Relaxed structures from a DFT study of CH2CCHC(CH)O adsorbed on Al/Ru-terminated RuAl(110)

They can include metastable forms and reference structures, such as a clean host or a free molecule. Learned potentials proposed many of the starting structures, and made any amorphous part.

A slab (Al32C5H4ORu32), relaxed in rev-vdW-DF2 with the first 32 atoms held:
74
Lattice="10.3674 0 0 -3.4558 9.7744 0 0 0 22.5" pbc="T T F"
Ru 0.864 1.222 6
Al 3.456 1.222 6
Ru 6.048 1.222 6
Al 8.639 1.222 6
Al 0 3.665 6
Ru 2.592 3.665 6
Al 5.184 3.665 6
Ru 7.776 3.665 6
Ru -0.864 6.109 6
Al 1.728 6.109 6
Ru 4.32 6.109 6
Al 6.912 6.109 6
Al -1.728 8.553 6
Ru 0.864 8.553 6
Al 3.456 8.553 6
Ru 6.048 8.553 6
Al 0 0 8.116
Ru 2.592 0 8.116
Al 5.184 0 8.116
Ru 7.776 0 8.116
Ru -0.864 2.444 8.116
Al 1.728 2.444 8.116
Ru 4.32 2.444 8.116
Al 6.912 2.444 8.116
Al -1.728 4.887 8.116
Ru 0.864 4.887 8.116
Al 3.456 4.887 8.116
Ru 6.048 4.887 8.116
Ru -2.592 7.331 8.116
Al 0 7.331 8.116
Ru 2.592 7.331 8.116
Al 5.184 7.331 8.116
Ru 0.855 1.223 10.189
Al 3.454 1.217 10.202
Ru 6.051 1.215 10.217
Al 8.631 1.21 10.248
Al 0.007 3.662 10.237
Ru 2.591 3.676 10.213
Al 5.188 3.666 10.191
Ru -0.854 6.093 10.239
Al 1.738 6.113 10.232
Ru 4.331 6.106 10.209
Al 6.916 6.107 10.211
Al -1.715 8.548 10.196
Al 3.449 8.533 10.177
Ru 0.872 8.563 10.198
Ru 6.041 8.555 10.202
Ru 7.789 3.653 10.306
Al 1.762 2.423 12.299
Al 6.793 2.429 12.329
Ru 4.257 2.496 12.263
Al 3.384 4.947 12.336
Ru 5.941 4.927 12.28
Al 0.031 7.35 12.289
Al 5.18 7.35 12.336
Ru 2.63 7.416 12.302
Ru 7.738 7.391 12.278
Al -3.407 9.746 12.28
Ru -0.848 9.759 12.288
Al 5.172 0.04 12.361
Ru 7.769 0.008 12.427
Ru 0.863 4.889 12.404
Al 8.529 4.993 12.396
Ru -0.721 2.308 12.464
C 8.639 1.099 13.934
O 7.18 3.062 14.006
C -0.714 4.685 14.033
C 8.397 2.507 14.224
C -0.783 3.295 14.446
C 0.317 5.548 14.477
H 0.104 6.617 14.615
H 9.229 0.537 14.676
H -0.007 2.878 15.104
H 1.071 5.187 15.191

A slab (Al32C5H4ORu32), relaxed in rev-vdW-DF2 with the first 32 atoms held:
74
Lattice="10.3674 0 0 -3.4558 9.7744 0 0 0 22.5" pbc="T T F"
Ru 0.864 1.222 6
Al 3.456 1.222 6
Ru 6.048 1.222 6
Al 8.639 1.222 6
Al 0 3.665 6
Ru 2.592 3.665 6
Al 5.184 3.665 6
Ru 7.776 3.665 6
Ru -0.864 6.109 6
Al 1.728 6.109 6
Ru 4.32 6.109 6
Al 6.912 6.109 6
Al -1.728 8.553 6
Ru 0.864 8.553 6
Al 3.456 8.553 6
Ru 6.048 8.553 6
Al 0 0 8.116
Ru 2.592 0 8.116
Al 5.184 0 8.116
Ru 7.776 0 8.116
Ru -0.864 2.444 8.116
Al 1.728 2.444 8.116
Ru 4.32 2.444 8.116
Al 6.912 2.444 8.116
Al -1.728 4.887 8.116
Ru 0.864 4.887 8.116
Al 3.456 4.887 8.116
Ru 6.048 4.887 8.116
Ru -2.592 7.331 8.116
Al 0 7.331 8.116
Ru 2.592 7.331 8.116
Al 5.184 7.331 8.116
Ru 0.853 1.225 10.226
Al 3.45 1.212 10.241
Ru 6.025 1.214 10.201
Al 8.634 1.214 10.211
Al 5.178 3.643 10.227
Al 0.001 3.666 10.189
Ru 2.597 3.655 10.21
Ru -0.876 6.121 10.225
Al 1.729 6.12 10.191
Ru 4.333 6.105 10.196
Al 6.912 6.109 10.245
Ru 6.055 8.543 10.217
Al -1.72 8.574 10.183
Ru 0.866 8.55 10.215
Al 3.453 8.555 10.2
Ru 7.779 3.699 10.273
Al 6.99 2.359 12.226
Ru 0.929 4.862 12.246
Ru -0.757 2.415 12.284
Al 3.426 4.972 12.26
Al -0.029 7.306 12.343
Al 5.115 7.335 12.286
Ru 2.542 7.373 12.293
Ru -0.922 9.689 12.32
Ru 4.291 9.739 12.304
Al 5.129 0.041 12.357
Al 1.823 2.398 12.356
Al -1.597 4.881 12.368
Ru 7.705 7.308 12.432
Al 6.877 9.751 12.373
Ru 4.362 2.468 12.468
Ru 5.94 4.859 12.479
C 6.733 6.241 13.933
C 4.928 3.896 14.018
O 8.537 4.617 14.178
C 7.227 4.901 14.289
C 6.333 3.78 14.385
H 2.799 3.753 14.541
H 6.795 2.81 14.636
C 3.782 3.269 14.551
H 6.07 6.731 14.663
H 3.927 2.6 15.409

A slab (Al32C5H4ORu32), relaxed in rev-vdW-DF2 with the first 32 atoms held:
74
Lattice="10.3674 0 0 -3.4558 9.7744 0 0 0 22.5" pbc="T T F"
Ru 0.864 1.222 6
Al 3.456 1.222 6
Ru 6.048 1.222 6
Al 8.639 1.222 6
Al 0 3.665 6
Ru 2.592 3.665 6
Al 5.184 3.665 6
Ru 7.776 3.665 6
Ru -0.864 6.109 6
Al 1.728 6.109 6
Ru 4.32 6.109 6
Al 6.912 6.109 6
Al -1.728 8.553 6
Ru 0.864 8.553 6
Al 3.456 8.553 6
Ru 6.048 8.553 6
Al 0 0 8.116
Ru 2.592 0 8.116
Al 5.184 0 8.116
Ru 7.776 0 8.116
Ru -0.864 2.444 8.116
Al 1.728 2.444 8.116
Ru 4.32 2.444 8.116
Al 6.912 2.444 8.116
Al -1.728 4.887 8.116
Ru 0.864 4.887 8.116
Al 3.456 4.887 8.116
Ru 6.048 4.887 8.116
Ru -2.592 7.331 8.116
Al 0 7.331 8.116
Ru 2.592 7.331 8.116
Al 5.184 7.331 8.116
Al 3.462 1.244 10.228
Ru 6.043 1.231 10.21
Al 8.639 1.222 10.188
Al 0.005 3.673 10.211
Ru 2.614 3.673 10.201
Al 5.189 3.675 10.24
Ru 7.786 3.662 10.226
Ru -0.871 6.118 10.217
Al 1.731 6.106 10.2
Ru 4.318 6.111 10.216
Al 6.904 6.087 10.183
Al 3.455 8.541 10.191
Ru 6.06 8.54 10.224
Al -1.729 8.552 10.245
Ru 0.85 8.556 10.196
Ru 0.861 1.188 10.272
Ru 7.71 0.026 12.246
Al 1.649 2.527 12.227
Ru 9.396 2.471 12.285
Ru 0.894 4.922 12.303
Ru 6.107 4.973 12.32
Al 0.068 7.326 12.287
Ru 2.641 7.287 12.293
Al 5.213 7.356 12.342
Al 1.758 9.689 12.259
Al 10.237 0.005 12.365
Al 6.816 2.489 12.359
Al 3.512 4.845 12.358
Al -1.692 4.91 12.372
Ru -2.521 7.353 12.432
Ru 2.698 0.027 12.48
Ru 4.277 2.418 12.468
C -1.552 8.421 13.934
C 3.706 0.994 14.019
O 0.098 0.269 14.175
C -2.047 9.76 14.289
C 2.3 1.108 14.385
H 5.834 1.125 14.546
C 4.854 1.616 14.551
H 1.835 2.078 14.631
H -0.89 7.93 14.666
H 4.713 2.289 15.406

A slab (Al32C5H4ORu32), relaxed in rev-vdW-DF2 with the first 32 atoms held:
74
Lattice="10.3674 0 0 -3.4558 9.7744 0 0 0 22.5" pbc="T T F"
Ru 0.864 1.222 6
Al 3.456 1.222 6
Ru 6.048 1.222 6
Al 8.639 1.222 6
Al 0 3.665 6
Ru 2.592 3.665 6
Al 5.184 3.665 6
Ru 7.776 3.665 6
Ru -0.864 6.109 6
Al 1.728 6.109 6
Ru 4.32 6.109 6
Al 6.912 6.109 6
Al -1.728 8.553 6
Ru 0.864 8.553 6
Al 3.456 8.553 6
Ru 6.048 8.553 6
Al 0 0 8.116
Ru 2.592 0 8.116
Al 5.184 0 8.116
Ru 7.776 0 8.116
Ru -0.864 2.444 8.116
Al 1.728 2.444 8.116
Ru 4.32 2.444 8.116
Al 6.912 2.444 8.116
Al -1.728 4.887 8.116
Ru 0.864 4.887 8.116
Al 3.456 4.887 8.116
Ru 6.048 4.887 8.116
Ru -2.592 7.331 8.116
Al 0 7.331 8.116
Ru 2.592 7.331 8.116
Al 5.184 7.331 8.116
Ru 0.854 1.235 10.198
Al 3.449 1.209 10.2
Ru 6.045 1.218 10.215
Ru 7.768 3.622 10.235
Al 0.021 3.68 10.239
Ru 2.596 3.673 10.21
Al 5.18 3.675 10.198
Ru -0.854 6.12 10.197
Al 1.733 6.111 10.233
Ru 4.324 6.11 10.214
Al 6.903 6.126 10.229
Al -1.729 8.548 10.232
Al 3.457 8.544 10.196
Ru 0.876 8.564 10.195
Ru 6.051 8.554 10.227
Al 8.637 1.197 10.263
Al 8.539 4.921 12.137
Ru 2.616 0.012 12.302
Al 6.781 2.434 12.33
Al 1.743 2.452 12.29
Ru 4.246 2.476 12.258
Al 3.373 4.929 12.336
Ru 5.932 4.917 12.286
Al 0.059 7.369 12.282
Ru 2.632 7.386 12.312
Al 5.195 7.358 12.335
Al -3.389 9.728 12.288
Al 5.196 0.024 12.355
Ru -2.585 7.311 12.4
Ru 7.79 0.049 12.472
Ru -0.739 2.368 12.47
Ru 0.755 4.912 12.458
C 8.609 1.238 13.963
O 7.134 3.183 13.985
C -0.696 4.871 13.967
H -1.573 6.879 14.139
C 8.362 2.655 14.231
C -1.791 5.763 14.18
C -0.815 3.463 14.41
H 9.201 0.691 14.715
H 7.794 5.489 14.894
H 0.009 3.037 14.99

A slab (Al32C5H4ORu32), relaxed in rev-vdW-DF2 with the first 32 atoms held:
74
Lattice="10.3674 0 0 -3.4558 9.7744 0 0 0 22.5" pbc="T T F"
Ru 0.864 1.222 6
Al 3.456 1.222 6
Ru 6.048 1.222 6
Al 8.639 1.222 6
Al 0 3.665 6
Ru 2.592 3.665 6
Al 5.184 3.665 6
Ru 7.776 3.665 6
Ru -0.864 6.109 6
Al 1.728 6.109 6
Ru 4.32 6.109 6
Al 6.912 6.109 6
Al -1.728 8.553 6
Ru 0.864 8.553 6
Al 3.456 8.553 6
Ru 6.048 8.553 6
Al 0 0 8.116
Ru 2.592 0 8.116
Al 5.184 0 8.116
Ru 7.776 0 8.116
Ru -0.864 2.444 8.116
Al 1.728 2.444 8.116
Ru 4.32 2.444 8.116
Al 6.912 2.444 8.116
Al -1.728 4.887 8.116
Ru 0.864 4.887 8.116
Al 3.456 4.887 8.116
Ru 6.048 4.887 8.116
Ru -2.592 7.331 8.116
Al 0 7.331 8.116
Ru 2.592 7.331 8.116
Al 5.184 7.331 8.116
Ru 0.853 1.197 10.162
Ru 6.055 1.226 10.212
Al 8.644 1.233 10.238
Al 0.006 3.687 10.238
Al 5.199 3.652 10.23
Ru 7.787 3.657 10.221
Ru -0.869 6.105 10.22
Al 1.717 6.108 10.187
Ru 4.316 6.104 10.216
Al 6.904 6.106 10.209
Al -1.732 8.546 10.206
Ru 0.851 8.548 10.195
Al 3.465 8.554 10.217
Ru 6.053 8.552 10.206
Al 3.478 1.21 10.255
Ru 2.609 3.685 10.259
Al 1.747 2.3 12.115
Ru 2.556 7.287 12.247
Al 1.805 9.711 12.248
Al 0.008 0.017 12.335
Ru 7.807 0.013 12.304
Ru 6.073 4.88 12.305
Al 8.609 4.94 12.316
Al 5.167 7.333 12.342
Al -0.05 7.373 12.338
Ru 7.749 7.356 12.291
Al 6.924 2.445 12.363
Ru -0.807 2.504 12.384
Al 3.588 4.821 12.392
Ru 0.802 5.019 12.432
Ru 4.334 2.308 12.51
Ru -0.867 9.745 12.465
C 0.758 3.309 13.653
O 2.478 4.793 13.927
C 3.292 1.212 13.99
C 2.1 3.47 14.118
H -0.011 2.78 14.307
C 3.139 2.544 14.493
C -0.076 9.68 14.551
H 0.877 9.153 14.664
H 3.786 2.848 15.327
H -0.793 9.434 15.344
